First-principles data

crystal & space group & system & functional & surface energy γ relative to the bulk crystal and gas-phase H$_2$ [J m⁻²] \\
\hline
wurtzite SiGe(10$\bar{1}$0) surface & P6$_3$mc & 10.3 Å layer with hydrogen surface passivation & PBE & 0.200 \\
germanium-I(001) surface & - & 5.7 Å layer with hydrogen surface passivation & r2SCAN & 0.624 \\